## Ti₄VGa₃ (I4/mcm)
DFT (r2SCAN) results
ωp: 1.91 eV
RMS Fermi velocity: 2.29 ×10⁵ m/s
λ × ρ0: 32.7 ×10⁻¹⁶ Ω m²
smallest intraband plasma frequency: 1.44 eV
max. plasma freq.: 2.61 eV
ρ0λ along the best axis: 18.3 ×10⁻¹⁶ Ω m²

## Co₂Pt (Immm)
DFT (r2SCAN) results
ωp: 6.55 eV
RMS Fermi velocity: 4.55 ×10⁵ m/s
λ × ρ0: 6.88 ×10⁻¹⁶ Ω m²
smallest intraband plasma frequency: 6.13 eV
max. plasma freq.: 7.00 eV
ρ0λ along the best axis: 5.70 ×10⁻¹⁶ Ω m²

## Cr4ZnGeN2 (P-6m2)
DFT (r2SCAN) results
ωp: 2.18 eV
RMS Fermi velocity: 1.97 ×10⁵ m/s
λ × ρ0: 22.2 ×10⁻¹⁶ Ω m²
smallest intraband plasma frequency: 0.69 eV
max. plasma freq.: 2.63 eV
ρ0λ along the best axis: 15.6 ×10⁻¹⁶ Ω m²

## CoSe₅ (P2/m)
DFT (r2SCAN) results
ωp: 3.14 eV
RMS Fermi velocity: 3.95 ×10⁵ m/s
λ × ρ0: 21.3 ×10⁻¹⁶ Ω m²
smallest intraband plasma frequency: 1.52 eV
max. plasma freq.: 3.90 eV
ρ0λ along the best axis: 14.3 ×10⁻¹⁶ Ω m²

## Y₁₀In₃Bi₃ (P-62m)
DFT (r2SCAN) results
ωp: 1.40 eV
RMS Fermi velocity: 2.36 ×10⁵ m/s
λ × ρ0: 63.0 ×10⁻¹⁶ Ω m²
smallest intraband plasma frequency: 1.12 eV
max. plasma freq.: 1.53 eV
ρ0λ along the best axis: 55.8 ×10⁻¹⁶ Ω m²

## Ca₂CoGa₆ (P-3m1)
DFT (r2SCAN) results
ωp: 3.44 eV
RMS Fermi velocity: 4.58 ×10⁵ m/s
λ × ρ0: 20.5 ×10⁻¹⁶ Ω m²
smallest intraband plasma frequency: 3.35 eV
max. plasma freq.: 3.49 eV
ρ0λ along the best axis: 19.4 ×10⁻¹⁶ Ω m²

## ScCoCuGa (F-43m)
DFT (r2SCAN) results
ωp: 3.87 eV
RMS Fermi velocity: 4.38 ×10⁵ m/s
λ × ρ0: 15.7 ×10⁻¹⁶ Ω m²

## LaPtAuSn₂ (P4/nmm)
DFT (r2SCAN) results
ωp: 4.89 eV
RMS Fermi velocity: 7.84 ×10⁵ m/s
λ × ρ0: 16.7 ×10⁻¹⁶ Ω m²
smallest intraband plasma frequency: 3.95 eV
max. plasma freq.: 5.30 eV
ρ0λ along the best axis: 14.2 ×10⁻¹⁶ Ω m²

## Sc₂RhPd (Fm-3m)
DFT (r2SCAN) results
ωp: 5.85 eV
RMS Fermi velocity: 6.48 ×10⁵ m/s
λ × ρ0: 9.66 ×10⁻¹⁶ Ω m²

## La₂Ag₃Au₂ (C2/m)
DFT (r2SCAN) results
ωp: 3.48 eV
RMS Fermi velocity: 4.34 ×10⁵ m/s
λ × ρ0: 19.7 ×10⁻¹⁶ Ω m²
smallest intraband plasma frequency: 2.66 eV
max. plasma freq.: 3.89 eV
ρ0λ along the best axis: 16.7 ×10⁻¹⁶ Ω m²

## Cr₃RhAs₄ (P2/m)
DFT (r2SCAN) results
ωp: 3.48 eV
RMS Fermi velocity: 4.39 ×10⁵ m/s
λ × ρ0: 20.5 ×10⁻¹⁶ Ω m²
smallest intraband plasma frequency: 3.35 eV
max. plasma freq.: 3.69 eV
ρ0λ along the best axis: 17.8 ×10⁻¹⁶ Ω m²

## Sr₂CaGe₂ (P4/mbm)
DFT (r2SCAN) results
ωp: 1.91 eV
RMS Fermi velocity: 2.56 ×10⁵ m/s
λ × ρ0: 39.4 ×10⁻¹⁶ Ω m²
smallest intraband plasma frequency: 1.18 eV
max. plasma freq.: 2.85 eV
ρ0λ along the best axis: 19.7 ×10⁻¹⁶ Ω m²

## Fe8Ir (I4/mmm)
DFT (r2SCAN) results
ωp: 5.22 eV
RMS Fermi velocity: 4.29 ×10⁵ m/s
λ × ρ0: 9.81 ×10⁻¹⁶ Ω m²
smallest intraband plasma frequency: 5.06 eV
max. plasma freq.: 5.51 eV
ρ0λ along the best axis: 7.50 ×10⁻¹⁶ Ω m²

## ScFeNiAl (F-43m)
DFT (r2SCAN) results
ωp: 1.85 eV
RMS Fermi velocity: 1.81 ×10⁵ m/s
λ × ρ0: 29.1 ×10⁻¹⁶ Ω m²

## La₃Rh₄Sb₄ (Immm)
DFT (r2SCAN) results
ωp: 2.33 eV
RMS Fermi velocity: 3.35 ×10⁵ m/s
λ × ρ0: 32.3 ×10⁻¹⁶ Ω m²
smallest intraband plasma frequency: 2.15 eV
max. plasma freq.: 2.44 eV
ρ0λ along the best axis: 28.4 ×10⁻¹⁶ Ω m²

## YPd₃Al₉ (R32)
DFT (r2SCAN) results
ωp: 3.46 eV
RMS Fermi velocity: 7.20 ×10⁵ m/s
λ × ρ0: 30.6 ×10⁻¹⁶ Ω m²
smallest intraband plasma frequency: 3.26 eV
max. plasma freq.: 3.55 eV
ρ0λ along the best axis: 29.2 ×10⁻¹⁶ Ω m²